Computed values

Compound & Symmetry & System & Functional & Remark & Result \\
\hline
α-cristobalite SiO$_2$(101) with 4.9 Q³ silanols/nm² & - & O atom (in CF2O; bonded to C, and to Si of the surface) of reacted COF2 (turned into CHF2O2 (with OH from the slab, on Si)), surface concentration Γ = 0.61 nm⁻² & r²SCAN+rVV10 & other products may be lower & bond length O-C 1.36 Å; bond length O-Si (to the surface) 1.63 Å; height above the adsorbate-free surface's top heavy atom -0.5 Å \\
monoclinic ZrO2 & P21/c & Ga on Zr's site next to a vacancy of O, charge +1, on the O site with 3 Zr at 2.05 to 2.16 Å, atom: Ga with 5 O at 1.92 to 2.27 Å, part of the defect & DFT-r2SCAN & - & Bader charge of Ga (ground state) 1.96 e \\